DFT results

Within one-shot HSE06 on r2SCAN+rVV10 orbitals and geometries, free-standing SnO<sub>2</sub> in the rutile structure (P42/mnm, (100) slab, thickness = 6 cation layers) (2×1 cell, with 1 × (O replaced by 2 F) on each face per 30 Å² cell) (remark: not checked against measurements) is found to have a surface energy σ (mean of both faces, relative to the crystal and free HF and H2O at 0 K) of 0.65 J/m^2, an energy relative to the bulk rutile (P42/mnm) phase and free HF and H2O at 0 K of 206.3 meV per cation, a total-energy change per oxygen atom of the bare film replaced by 2 F, with uptake of HF and release of H<sub>2</sub>O (exothermic if negative) of -1.311 eV and an ionisation potential shift relative to the clean slab (measured from the bulk valence band maximum, averaged over the two faces) of 0.74 eV. Within PBEsol on r2SCAN+rVV10 geometries, a vacuum-separated Hf<sub>0.5</sub>Zr<sub>0.5</sub>O<sub>2</sub> (100) slab containing 4 cation layers and constructed from the monoclinic structure (space group P21/c) (Hf and Zr in alternate planes, bare) (remark: not checked against measurements) is found to have a surface energy σ (mean of both faces) of 1.69 J/m^2, an energy above the bulk monoclinic (P21/c) polymorph of 723.8 meV per cation and a vacuum-level difference ΔE<sub>vac</sub> between the two sides (absolute value) of 0.00 eV. Within LDA on r2SCAN+rVV10 geometries, a polar o-phase (Pca21) HfO<sub>2</sub> (110) film with 8 layers of metal ions and vacuum on both sides (polar axis c, 1×2 cell, bare) (remark: not checked against measurements) is found to have a surface energy σ (mean of both faces) of 1.87 J/m^2, an energy above the bulk monoclinic (P21/c) polymorph of 582.0 meV per cation, a total energy of the corresponding bulk phase relative to the bulk m-phase (P21/c) of 48.6 meV per cation and a vacuum-level difference ΔE<sub>vac</sub> between the two sides (absolute value) of 0.00 eV. a free-standing ZrO<sub>2</sub> slab (parent phase: antipolar orthorhombic Pbca, orientation: (100), cation layers: 3) (indexed on a 10.1 × 5.3 × 5.1 Å cell, bare) was studied in LDA on r2SCAN+rVV10 geometries (remark: not checked against measurements; it may have no barrier to the lower form; only metastable), where its surface energy σ (mean of both faces) equals 2.27 J/m^2, its energy above the bulk monoclinic (P21/c) polymorph equals 1288.2 meV per cation and its vacuum-level difference ΔE<sub>vac</sub> between the two sides (absolute value) equals 0.32 eV. a wurtzite AlN (10-10) slab model (space group P63mc, 6 cation layers, no substrate) (2×1 cell, with 4 H2O taken up on each face per 31 Å² cell) was studied in r2SCAN+rVV10 (remark: this method missed its lab check), where its surface energy σ (mean of both faces, relative to the crystal and free H2O at 0 K) equals -2.56 J/m^2 and its E<sub>ads</sub> per H<sub>2</sub>O on the clean slab (negative if exothermic) equals -2.503 eV. The (011) face of ZrSi<sub>2</sub> (Cmcm) (outer planes as cut: Si/Si/Zr/Si2 at depths of 0.0/0.4/0.6/1.1 Å, axes: 3.7 × 14.8 × 3.7 Å) was studied in rev-vdW-DF2 (remark: not checked against measurements; the surface reconstructs far from this termination), where its surface energy σ (at mid-range chemical potentials) equals 1.79 J/m^2, its surface energy σ (Si-poor limit) equals 1.81 J/m^2 and its surface energy σ (Si-rich limit) equals 1.78 J/m^2. Within DFT-PBEsol, the (310) face of W (Im-3m) (unreconstructed, vicinal to (110)) (remark: not checked against measurements) is found to have a surface energy σ of 4.11 J/m^2. In experiments on W (Im-3m), the mean surface energy is 2.9 J/m² (crystal-vapour). a free-standing (100) film of 6 cation layers cut from β (C2/m) Ga2O3 (indexed on a 12.2 × 3.0 × 5.8 Å cell, 2×1 cell, with 1 × (O added as a peroxide) on each face per 35 Å² cell) was studied in one-shot HSE06 on r2SCAN+rVV10 orbitals and geometries (remark: not checked against measurements), where its surface energy σ (mean of both faces, relative to the crystal and free O2 at 0 K) equals 1.12 J/m^2, its energy relative to the bulk β (C2/m) phase and free O2 at 0 K equals 206.7 meV per cation, its oxygen adsorption energy E<sub>ads</sub> per adatom in the peroxo configuration, with respect to the clean film and O<sub>2</sub> (exothermic if negative) equals 1.293 eV and its ionisation potential shift relative to the clean slab (measured from the bulk valence band maximum, averaged over the two faces) equals 0.62 eV. an isolated slab of 6 cation layers cleaved from bulk brookite TiO<sub>2</sub> parallel to (001) (indexed on a 9.2 × 5.4 × 5.1 Å cell, with 2 HF taken up on each face per 50 Å² cell) was studied in LDA on r2SCAN+rVV10 geometries (remark: not checked against measurements), where its surface energy σ (mean of both faces, relative to the crystal and free HF at 0 K) equals 0.00 J/m^2 and its E<sub>ads</sub> per HF on the clean slab (negative if exothermic) equals -2.066 eV. Within r2SCAN+rVV10//rev-vdW-DF2, the (001) face of PtSi (Pnma) (outer planes as cut: Si/Pt/Pt/Si at depths of 0.0/0.7/1.3/2.0 Å, axes: 5.7 × 3.6 × 6.0 Å) (remark: not checked against measurements) is found to have a surface energy σ of 1.91 J/m^2. Within r2SCAN+rVV10, a free-standing (001) film of 6 cation layers cut from θ (C2/m) Al2O3 (indexed on a 11.8 × 2.9 × 5.6 Å cell, 2×1 cell, with 1 × (O replaced by 2 Cl) on each face per 34 Å² cell) (remark: not checked against measurements) is found to have a surface energy σ (mean of both faces, relative to the crystal and free HCl and H2O at 0 K) of 1.32 J/m^2, an energy relative to the bulk α (corundum, R-3c) phase and free HCl and H2O at 0 K of 311.4 meV per cation, an energy of the crystal that it was cut from relative to the bulk α (corundum, R-3c) phase of 76.9 meV per cation, a total-energy change per oxygen atom of the bare film replaced by 2 Cl, with uptake of HCl and release of H<sub>2</sub>O (exothermic if negative) of -3.005 eV, a vacuum-level difference ΔE<sub>vac</sub> between the two sides (absolute value) of 0.00 eV and an ionisation potential shift relative to the clean slab (measured from the bulk valence band maximum, averaged over the two faces) of 0.43 eV. The (112) face of ZrAl<sub>3</sub> (I4/mmm) (outer planes as cut: AlZr/Al2/AlZr/Al2 at depths of 0.0/0.7/1.4/2.1 Å, axes: 4.0 × 4.0 × 17.3 Å) was studied in r2SCAN+rVV10//rev-vdW-DF2 (remark: not checked against measurements), where its surface energy σ (at mid-range chemical potentials) equals 2.13 J/m^2. The (110) face of RhAl (Pm-3m) was studied in rev-vdW-DF2 (remark: not checked against measurements), where its surface energy σ equals 1.97 J/m^2. Within one-shot HSE06 on r2SCAN+rVV10 orbitals and geometries, a free-standing (0001) film of 8 cation layers cut from layered hexagonal (P63/mmc) ZnO (indexed on a 3.4 × 3.4 × 4.4 Å cell, bare) (remark: not checked against measurements) is found to have a surface energy σ (mean of both faces) of 0.37 J/m^2, a total energy with respect to the bulk wurtzite structure (space group P63mc) of 189.2 meV per cation and an energy of the crystal that it was cut from relative to the bulk wurtzite (P63mc) phase of 130.2 meV per cation. Within RPBE//rev-vdW-DF2, the (112) face of MoSi<sub>2</sub> (I4/mmm) (outer planes as cut: Mo/Si/Si/Mo at depths of 0.0/0.6/1.3/2.0 Å, axes: 3.2 × 3.2 × 7.9 Å) (remark: not checked against measurements) is found to have a surface energy σ (at mid-range chemical potentials) of 2.80 J/m^2. Within RPBE//rev-vdW-DF2, the (111) face of Ni<sub>2</sub>Si (Pnma) (outer planes as cut: Si/Ni2/Si/Si at depths of 0.0/0.2/0.4/0.6 Å, axes: 5.0 × 3.7 × 7.0 Å) (remark: not checked against measurements) is found to have a surface energy σ (at mid-range chemical potentials) of 1.83 J/m^2. The (101) face of Rh<sub>2</sub>Si (Pnma) (outer planes as cut: Rh/Si/Rh/Rh at depths of 0.0/0.4/0.6/0.8 Å, axes: 5.5 × 3.9 × 7.4 Å) was studied in optB88-vdW//rev-vdW-DF2 (remark: not checked against measurements), where its surface energy σ equals 2.34 J/m^2. The (501) face of TiN (Fm-3m) (unreconstructed, vicinal to (100)) was studied in LDA on rescaled PBEsol geometries (remark: not checked against measurements), where its surface energy σ equals 2.07 J/m^2. free-standing GeO<sub>2</sub> in the rutile structure (P42/mnm, (110) slab, thickness = 2 cation layers) (bare) was studied in HSE06 on r2SCAN+rVV10 geometries (remark: not checked against measurements), where its surface energy σ (mean of both faces) equals 0.82 J/m^2, its energy relative to bulk rutile (P42/mnm) equals 456.7 meV per cation and its vacuum-level difference ΔE<sub>vac</sub> between the two sides (absolute value) equals 0.00 eV. an unsupported (110) nanosheet of 10 cation layers taken from cubic rock-salt MgO (Fm-3m) (2×2 cell, with 2 HF taken up on each face per 50 Å² cell) was studied in PBEsol on r2SCAN+rVV10 geometries (remark: not checked against measurements), where its surface energy σ (mean of both faces, relative to the crystal and free HF at 0 K) equals 0.42 J/m^2, its energy relative to the bulk rock salt (Fm-3m) phase and free HF at 0 K equals 65.3 meV per cation and its E<sub>ads</sub> per HF on the clean slab (negative if exothermic) equals -3.006 eV. The (211) surface of Al3Ti (I4/mmm) (outer planes as cut: Al/Ti/Al/Al at depths of 0.0/0.4/0.8/1.3 Å, axes: 3.8 × 3.8 × 8.6 Å) was studied in rev-vdW-DF2 (remark: not checked against measurements), where its surface energy σ (at mid-range chemical potentials) equals 2.06 J/m^2, its surface energy σ (Al-poor limit) equals 2.03 J/m^2 and its surface energy σ (Al-rich limit) equals 2.09 J/m^2. Within rev-vdW-DF2, the (001) face of RhSi (Pnma) (outer planes as cut: Rh/Rh/Si/Si at depths of 0.0/0.6/1.5/2.3 Å, axes: 5.6 × 3.1 × 6.4 Å) (remark: not checked against measurements) is found to have a surface energy σ (at mid-range chemical potentials) of 2.97 J/m^2, a surface energy σ (Si-poor limit) of 2.50 J/m^2 and a surface energy σ (Si-rich limit) of 3.43 J/m^2.